r2SCAN gives intermetallic Ba₂Au₅In₃ [P4̄m2] a mean Bader charge (Ba) of 1.37 e, a mean Bader charge (Au) of -0.61 e and a mean Bader charge (In) of 0.09 e.
HSE06 predicts that BaGa2Sn2 [I4/mmm] has a calculated band gap of 0.00 eV.
r2SCAN+rVV10 predicts that Cs₃CaGe₂Br₉ [P3̄m1] has a volume of 34.4 Å³ per atom.
r2SCAN predicts that intermetallic Nb₃Co₅ [Cmmm] has a colour CIELAB (L*) of 79, a colour CIELAB (a*) of 1, a colour CIELAB (b*) of -1 and a colour CIELAB (C*) of 2.
r2SCAN predicts that the iridium zinc boride Ir₂Zn₂B [Cmcm] has a mean Bader basin volume (Ir) of 17.0 Å³, a mean Bader basin volume (Zn) of 11.6 Å³ and a mean Bader basin volume (B) of 6.0 Å³.
r2SCAN+rVV10 gives ordered Hg₀.₅Cd₀.₅S [P2₁/m] a hole density of states mass of 0.98 m_e, an effective density of valence states at 300 K of 2.4e+19 per cm³ and a distance to the next valence band of 0.05 eV.
r2SCAN + SOC gives C₁₄H₂₀N₂NaO₂P [Cc] a valence spin splitting of 0.00 meV and a conduction spin splitting of 0.00 meV.
r2SCAN predicts that the potassium neptunium fluoride KNpF₆ [Fm3̄m] has a formation energy of -3.52 eV per atom.